Task: estimate the r2SCAN + T-matrix and Boltzmann transport result for Er on Zn's site in ZnInGaO4 [R3m] (ordered model, charge +1, no free-carrier scattering, 1e20 defects/cm³, 300 K, relaxation-time approximation) (remark: this method missed its lab check on dopants that give free carriers; the defect's scattering is probably a little low; the real, disordered material conducts heat much less well).
Answer: phonon mean free path (below which 50% of the heat is carried) 160 nm